Within r²SCAN, KInSb4 [Pnma] (gap: own, wavelength: 589, thickness: 500) is found to have a calculated absorption onset relative to the band gap of 0.14 eV, a calculated EP at the smallest direct gap of 0.00 eV, an index of refraction at 589 nm of 4.25 and a Δn at 589 nm of 0.406.

ZnTaNbO6 [P1] (gap: HSE06, wavelength: 589, thickness: 500) was studied in an independent-particle absorption spectrum (r2SCAN, shifted to HSE06's gap), where its calculated absorption onset relative to the band gap equals 0.25 eV, its index of refraction at 589 nm equals 2.07 and its Δn at 589 nm equals 0.235.

Within an independent-particle absorption spectrum (r2SCAN, shifted to HSE06's gap), Hg5S4O14 [C2] (gap: HSE06, wavelength: 589, thickness: 500) is found to have a calculated absorption onset relative to the band gap of 0.09 eV, an index of refraction at 589 nm of 2.06 and a Δn at 589 nm of 0.666.

beta-GaSe [P63/mmc] was studied in an independent-particle absorption spectrum (r2SCAN, shifted to HSE06's gap), where its calculated absorption onset relative to the band gap equals 0.30 eV, its Δn at 589 nm equals 0.061 and its index of refraction at 589 nm equals 2.93. As measured, GaSe (phase not stated) has a size of the birefringence of 0.35 (at 1000 nm, approximate value) and a refractive index of 2.75 (single crystal, at 1547 nm).

Ba3InAsP2 [Cmce] (gap: HSE06, wavelength: 589, thickness: 50) was studied in an independent-particle absorption spectrum (r2SCAN, shifted to HSE06's gap), where its calculated absorption onset relative to the band gap equals 0.20 eV, its index of refraction at 589 nm equals 3.46 and its Δn at 589 nm equals 0.223.

Within an independent-particle absorption spectrum (r2SCAN, shifted to G0W0's gap), LiLuMg18Se16S4 [P3m1] (gap: G0W0, wavelength: 589, thickness: 500) is found to have a calculated absorption onset relative to the band gap of 3.06 eV, an index of refraction at 589 nm of 2.35 and a Δn at 589 nm of 0.015.

K2CuHgSiAs3 [Pm] was studied in an independent-particle absorption spectrum (r2SCAN, shifted to HSE06's gap), where its calculated absorption onset relative to the band gap equals 0.28 eV, its Δn at 589 nm equals 1.680 and its index of refraction at 589 nm equals 3.22.

Within r²SCAN, Cd2Sn2GeTe3Se2 [R3m] (gap: own, wavelength: 589, thickness: 500) is found to have a calculated absorption onset relative to the band gap of 0.05 eV, a calculated EP at the smallest direct gap of 1.46 eV, an index of refraction at 589 nm of 5.25 and a Δn at 589 nm of 1.218.

Within an independent-particle absorption spectrum (r2SCAN+rVV10, shifted to HSE06's gap), InBO2 [P-6m2] is found to have a calculated absorption onset relative to the band gap of 0.60 eV, a Δn at 589 nm of 0.465 and an index of refraction at 589 nm of 2.59.

Within an independent-particle absorption spectrum (r2SCAN+rVV10, shifted to HSE06's gap), Ba16GeO17 [P1] is found to have a calculated absorption onset relative to the band gap of 1.04 eV, a Δn at 589 nm of 0.006 and an index of refraction at 589 nm of 2.04.

Within an independent-particle absorption spectrum (r2SCAN+rVV10, shifted to HSE06's gap), Zn2SnSeSCl4 [Pmm2] is found to have a calculated absorption onset relative to the band gap of 0.58 eV, a Δn at 589 nm of 0.030 and an index of refraction at 589 nm of 2.13.

Within an independent-particle absorption spectrum (r2SCAN+rVV10, shifted to HSE06's gap), Pb4MgSeS4 [I4/m] (gap: HSE06, wavelength: 589, thickness: 500) is found to have a calculated absorption onset relative to the band gap of 0.12 eV, an index of refraction at 589 nm of 4.11 and a Δn at 589 nm of 0.084.